Computed values

At the DFT (PBEsol) level, a substitutional silicon impurity (Si_Ir) in Ir (remark: this method missed its lab check) shows a hydrostatic strain-induced shift in formation energy at ΔV/V = -1.5% of -61 meV, a hydrostatic strain-induced shift in formation energy at ΔV/V = +1.5% of 53 meV, a formation energy relative to the unstrained crystal at -2% biaxial strain in the (111) plane of -173 meV, a formation energy relative to the unstrained crystal at +2% biaxial strain in the (111) plane of 51 meV, a change in defect formation energy at -1% strain under uniaxial stress along [100] of -26 meV and a change in defect formation energy at +1% strain under uniaxial stress along [100] of 7 meV.
According to DFT-LDA, In-doped anatase TiO₂ with 2 In substituting for Ti and 1 oxygen vacancy per 16 formula units (lowest arrangement found, stress-free, space group Pm, the ideal anatase cell's axes a ≤ b, single domain at 0 K and fixed strain) (remark: the same calculation in r2SCAN+rVV10 missed its lab check) has an average static permittivity ⟨ε_s⟩ of 38.2, a static dielectric constant along a of 53.5, a b-axis static dielectric constant of 38.3 and a static permittivity ε_c of 22.7.
According to scalar-relativistic r2SCAN, a two-atom system of uncharged Mo and Tl in free space (lowest state found, E(AB) − E(A) − E(B)) (remark: not checked against measurements) has an interaction energy ΔE_int at 0.4 Å of 7772.6 eV, an interaction energy ΔE_int at 0.45 Å of 5424.6 eV, an interaction energy ΔE_int at 0.5 Å of 3880.4 eV, an interaction energy ΔE_int at 0.6 Å of 2138.7 eV, an interaction energy ΔE_int at 0.7 Å of 1248.8 eV and an interaction energy ΔE_int at 0.8 Å of 742.6 eV.
At the ωB97M-V//ωB97X-D3(BJ) level, the gas-phase dissociation TiCp2Cl2⁺ → TiCpCl2 + Cp⁺ (remark: not checked against measurements) shows a ΔE_diss(0 K) of 2.23 eV.
According to PBEsol (partly with r2SCAN force constants) + T-matrix and Boltzmann transport, substitutional boron on the silicon site (B_Si) in zinc-blende GeSi (space group F4̄3m, No. 216) (ordered host, 1×10²⁰ defects per cm³ in charge state -1, excluding free-carrier scattering) (remark: the same calculation in r2SCAN missed its lab check on dopants that give free carriers; the real, disordered material conducts heat much less well) has a κ_ph at room temperature for a 20 nm phonon-boundary scattering length of 8.37 W/mK, a κ_ph at room temperature for a 100 nm phonon-boundary scattering length of 19.8 W/mK and a κ_ph at room temperature for a 1000 nm phonon-boundary scattering length of 45.1 W/mK.
According to r2SCAN ΔSCF on r2SCAN+rVV10 geometries, a Hf atom (in C6H18HfN3; bonded to 3 N, and to 3 O of the surface) of the adsorbed product of the step Hf(NMe2)4 → Hf(NMe2)3* + NMe2* on bare TiO₂ rutile (110) surface (θ = 0.87 nm⁻²) (remark: its lab check passed, but had no case like this; its calibration, in a metal, may not carry over; the product may have lower forms; less sure for a transition metal in a compound) has a binding energy E_b of the hafnium 4f7/2 level with respect to the vacuum level of the surface without adsorbates (calibrated to one measured line) of 21.66 eV.
According to r2SCAN+rVV10//rev-vdW-DF2, cyclo[CCCH₂CH₂CCHCHCH₂](ads) on Rh(211) (remark: the same calculation in rev-vdW-DF2 missed its lab check; the slab's lower magnetic state isn't used) has a formation energy with CH₄(g) and H₂(g) as reference states of 7.62 eV.
According to transition-state theory on ωB97M-V//r2SCAN+rVV10, the reaction [C2H3O2]* + HfCpCl3 → Cl* + [C2H3O2]Hf(C5H5)Cl2 (HfCpCl3 = trichloro(cyclopentadienyl)hafnium) at a full inhibitor layer of acetic acid (bound by AcOH + OH* → C2H3O2* + H2O; 3.4 per nm²), less one molecule per cell, on amorphous SiO₂ film surface with an areal OH density of 4.1/nm² (cell footprint 1.45 nm², gas pressure set to 10 Pa) (remark: not checked against measurements; an unconfirmed saddle; one patch of a glass that a learned potential made; the slab has a lower form; with estimated vibrations) has a log10(net TOF / s⁻¹) at 150 °C, without competing reactions of -0.7, a log10(net TOF / s⁻¹) at 250 °C, without competing reactions of -0.7 and a log10(net TOF / s⁻¹) at 350 °C, without competing reactions of -0.7.
At the ωB97M-V/SMD//B3LYP-D4 with no outer waters level, [Y(C₂H₄NO₂)(H₂O)₆]²⁺ in aqueous solution (dodecahedral, singlet, ligand bound by 1 amine N and 1 carboxyl O; ligand, in any protonation state: glycinate) shows a HOMO eigenvalue of -10.147 eV, a LUMO energy (may be a diffuse state) of 0.326 eV, a continuum solvation energy of -1029.1 kJ mol⁻¹ and a magnitude of the dipole moment with the center of mass as origin of 24.53 D.
According to PBE0-D3(BJ), gaseous CuF has a center-to-ligand Cu-F distance of 1.743 Å, a central-atom Cu partial charge, IAO scheme of 0.72 e and a Bader atomic charge at the Cu centre of 0.69 e.
At the harmonic transition-state theory on rev-vdW-DF2 level, the reaction Ti(CH3CH(CH3)O)3(NH3)* → Ti(CH3CH(CH3)OH)(CH3CH(CH3)O)2(NH2)* on N/Ti-terminated TiN(100) (remark: this method missed its lab check on barriers) shows a log10(k_f/s⁻¹) at 200 °C of 4.6, a log10(k_f/s⁻¹) at 300 °C of 6.0, a log10(k_f/s⁻¹) at 400 °C of 7.0 and a base-10 logarithm of the reverse reaction rate constant in s⁻¹ at 300 °C of 10.3.
According to HSE06 hybrid DFT, substitutional nickel on the boron site (Ni_B) in cubic BP (remark: a charge may not be stable; this method missed its lab check) has a lowest stable net charge of -2 e.
According to scalar-relativistic MP2, a two-atom system of uncharged Pd and Tl in free space (lowest state found, E(AB) − E(A) − E(B)) (remark: not checked against measurements; lacks spin-orbit coupling, which matters here) has an interaction energy ΔE_int at 1.8 Å of 6.852 eV, an interaction energy ΔE_int at 2 Å of 0.912 eV, an interaction energy ΔE_int at 2.2 Å of -1.305 eV and an interaction energy ΔE_int at 2.4 Å of -1.944 eV.
At the r2SCAN meta-GGA level, P on O's site in InGaZnO4 (space group P2/m) (Ga and Zn ordered in rows, charge +1, on the O site with 2 Ga at 1.90 Å and 2 Zn at 1.99 to 2.34 Å) (remark: such values missed their lab check, which had only other elements) shows a Zn 2p E_B(defective) − E_B(pristine) in the initial-state picture for an atom 2.1 Å from the defect centre of 1.24 eV, an initial-state Ga 2p core-level shift (CLS) in binding energy vs. pristine bulk, mean over 2 atoms 2.3 Å from the defect centre of 0.28 eV, a Zn 2p E_B(defective) − E_B(pristine) in the initial-state picture for an atom 3.1 Å from the defect centre of 0.70 eV, an In 3d E_B(defective) − E_B(pristine) in the initial-state picture for an atom 3.1 Å from the defect centre of 0.41 eV, an initial-state In 3d core-level shift (CLS) in binding energy vs. pristine bulk, mean over 2 atoms 3.9 Å from the defect centre of 0.70 eV and a Ga 2p E_B(defective) − E_B(pristine) in the initial-state picture for an atom 4.3 Å from the defect centre of 0.52 eV.
According to harmonic transition-state theory on RPBE//rev-vdW-DF2, the surface reaction AlClI* → AlCl* + I* on the Al-terminated γ-TiAl(110) surface has a log10(k_f/s⁻¹) at 200 °C of 10.3, a log10(k_f/s⁻¹) at 300 °C of 10.7, a log10(k_f/s⁻¹) at 400 °C of 11.0 and a log10 of the reverse reaction rate per site in s⁻¹ at unit coverages and 300 °C of 11.2.
At the HSE06 hybrid DFT level, Zr on Al's site in alpha-Al2O3 (space group R-3c) (remark: less sure for a partly filled d or f shell; the host's gap may be too narrow; this method missed its lab check) shows an ε(0/1+) − E_v of 6.12 eV, a donor ionization energy (0/1+) of 1.99 eV, an acceptor ionization energy (1-/0) of 7.33 eV and an E_c − ε(1-/0) of 0.78 eV.